Simulation summary

formula, symmetry, case, method, remark, result
fragmentation of surface-bound SiH3N(CH3)2 into N(CH3)2 and SiH3 adsorbates on Si-terminated NiSi2(111) after preadsorption of 8.7 × 10¹⁴ Cl atoms/cm², -, 1.15 nm² cell, harmonic transition-state theory on r²SCAN+rVV10//rev-vdW-DF2, "the same calculation in rev-vdW-DF2 missed its lab check on clean surfaces' barriers; the surface itself rearranges; may be too fast, as any rise to the separated fragments isn't counted", "log10 of the forward rate constant in s⁻¹ (200 °C) -27.2; log10 of the forward rate constant in s⁻¹ (300 °C) -20.8; log10 of the forward rate constant in s⁻¹ (400 °C) -16.3; log10 of the reaction probability per collision from the gas (300 °C, if the layer doesn't block it) -34.1"
clean Mo(110) surface, -, "band of the bend of CH bonded to two C and Ru (the 5th highest in wavenumber of 6 such; 2 modes per cell) at the reacting site after the step RuCp2 → Ru(C5H5)* + C5H5*, 1.1 nm² cell", r²SCAN+rVV10, such values missed their lab check in r2SCAN+rVV10; the product may have lower forms, harmonic wavenumber of the band's lowest mode 879 cm-1; harmonic wavenumber of the band's highest mode 885 cm-1
Ru(acac)2(CO)2* ⟶ Ru(acac)2(CO)* + CO* over Ru(10-15) at a precoverage of 5.9 Al nm⁻², -, "1.69 nm² cell, acac: acetylacetonate", optB88-vdW//rev-vdW-DF2, the same calculation in rev-vdW-DF2 missed its lab check on clean surfaces' barriers, activation barrier from the adsorbed reactant 1.02 eV; energy of the transition state relative to the gas-phase reactant -3.57 eV
H-covered 4H-SiC(0001) with one adatom bound to each topmost Si, -, "etch step (*C)3Si(OH) + H2O(g) → (*C)2Si(OH)2 + *CH (H2O breaking the Si-C back bond), 0.98 nm² cell", rev-vdW-DF2//r²SCAN+rVV10, not checked against measurements; on the hexagonally stacked one of this polytype's two terraces, adsorption energy before reaction (negative if bound) -0.36 eV; reaction energy (from the separated reactants to the product) 1.42 eV
sinoite (Si2N2O), -, "Cr-for-Si substitution, charge 0, spin 1, about C1 symmetry, nucleus: Si with 1 O at 1.62 Å and 3 N at 1.71 to 1.73 Å, 3.14 Å from the atom with the most spin", r²SCAN on HSE06 geometries, -, net spin on the atom (in its Voronoi cell) 0.009 electrons
AlF3, -, "primary F recoil, α-AlF3 structure, bonded to 2 Al, 176-atom cell at 0 K, kicked about 3° off [10-10], 49° from pointing at a bonded neighbour, on a line that passes 0.3 Å from the F atom 5.0 Å ahead, one trajectory after a recoil of 29.7 eV", r²SCAN molecular dynamics, -, distance of the struck atom from its site (at 30.27 fs) 2.67 Å; distance of the struck atom from its site (at 45.41 fs) 3.20 Å; distance of the struck atom from its site (at 70.15 fs) 3.16 Å; distance of the struck atom from its site (at 101.1 fs) 3.50 Å; distance of the struck atom from its site (at 151.48 fs) 3.95 Å; distance of the struck atom from its site (at 226.79 fs) 4.40 Å
gas-phase protolysis ScCp2Cl + HCOOH → Sc(HCOO)CpCl + CpH, -, -, ωB97X-D3(BJ), -, "activation entropy at 298 K and 1 bar (from separated reactants, singlet path) -191.2 J/(mol K); zero-point contribution to the activation enthalpy (from separated reactants, singlet path) -8.0 kJ/mol"
amorphous indium silicon zinc oxide (In:Si:Zn = 3:1:2 in atomic ratio) with interstitial hydrogen, -, 145-atom sample no. 6, DD-PBE0 + transition-state theory with r²SCAN prefactors, "a learned potential made the glass; the activation energy is too high, to judge by measurements on In-Ga-Zn oxides", "log10 of the defect's diffusivity in cm²/s (at 100 °C, Fermi level at the conduction band minimum, with trapping at charge -1) -19.7; log10 of the defect's diffusivity in cm²/s (at 200 °C, Fermi level at the conduction band minimum, with trapping at charge -1) -15.7; log10 of the defect's diffusivity in cm²/s (at 300 °C, Fermi level at the conduction band minimum, with trapping at charge -1) -13.1; log10 of the defect's diffusivity in cm²/s (at 400 °C, Fermi level at the conduction band minimum, with trapping at charge -1) -11.2"
product complex of the vapor-phase ligand redistribution AlH(CH3)2 + SiF4 → AlH(CH3)F + SiF3CH3, -, singlet, PW6B95-D3(BJ)//ωB97X-D3(BJ), not checked against measurements, enthalpy at 298 K relative to the separated reactants -113.8 kJ/mol
"surface-hydroxylated m-HfO2(-111), θ(terminal OH) = 2.3 nm⁻², θ(bridging OH) = 2.3 nm⁻²", -, "etch step *Hf + *OH + HF(g) + HF(g) → *Hf-F + HF(g) + H2O(g) (HF turning OH into H2O, with a second HF as the proton's relay), 1.31 nm² cell", rev-vdW-DF2//r²SCAN+rVV10, not checked against measurements; a better way to the gas may need less; no saddle was found, "overall barrier (largest rise from any state to a later one, desorption included) 2.17 eV"
initially unpassivated aluminum (100) surface with nitrogen adsorbed to an areal density of 9.4 atoms/nm², -, "reaction N(g) → N(surface), 1.27 nm² cell", rev-vdW-DF2//r²SCAN+rVV10, "r2SCAN+rVV10 missed its lab check; a rebuilt layer, which a real surface needn't reach", mean reaction energy (from zero up to this coverage) -7.16 eV
YCoGe2, Cmcm, "(101) top surface, current along [10-1], single crystal with fully diffuse surfaces", r²SCAN + a Boltzmann size-effect model, not checked against measurements; its bulk resistivity comes from a calculation that missed its lab check, square-wire resistivity at 295 K (5 nm wide) 32.0 μΩ cm; square-wire resistivity at 295 K (10 nm wide) 23.5 μΩ cm; square-wire resistivity at 295 K (20 nm wide) 19.4 μΩ cm